DFT results

With r2SCAN meta-GGA, we obtain for the (01-12) surface of PbCdF6 (R-3) an energy of adsorption of CO using the density functional chosen for this attempt of -0.39 eV.

Calculations on a (001) slab of tetragonal LiTbCl4 (No. 88) with r²SCAN+rVV10 yield an energy of adsorption of CO using the density functional chosen for this attempt of -0.45 eV.